cubic sodium bismuthide(110) surface, 13.4 Å thick film | SevenNet-l3i5+D3(BJ) (machine-learned potential) | surface energy 0.44 J/m2
cubic tantalum monocarbide(001) surface, 13.4 Å thick film | PBE | surface energy 1.44 J/m2; vs experiment: TaC (phase not stated): mean surface energy 1.29 J/m² (1373 K)
Hf3C2N (space group I4/mmm) | PBE | density of states within about 0.2 eV of the Fermi level 0.195 states/eV per atom
silicon diselenide(110) surface (space group I-42d), 6.3 Å thick film | WC | computed smallest direct gap 1.862 eV
HfSiC2 (space group P3m1), lanthanum replacing hafnium (LaHf) (site 3 of 3), site fraction 1/12 | PBE (remark: doubtful: it includes the strain energy of another functional's geometry) | substitution energy 2.74 eV
InGaO3(11-20) surface (space group R3c), 7.9 Å thick film | PBEsol | computed band gap 1.40 eV; vs experiment: bulk InGaO3 (β-Ga2O3 type, C2/m): band gap 3.3 eV (approximate)
Ga3Al2ScAs6 (space group P31m) | r2SCANh | computed band gap 1.76 eV
c-silicon, neutral hydrogen interstitial (H(i)), supercell size: 32 atoms, reference: pure elements | PBE | formation energy 1.52 eV